Crystal, Space group, Functional, Bulk elastic modulus [GPa]
rhombohedral C8 Na1 Sb2 Ta5 Ti4, R3̄m, r2SCAN, 176
hexagonal Mg1 S2 Zr1, P6₃/mmc, r2SCAN, 108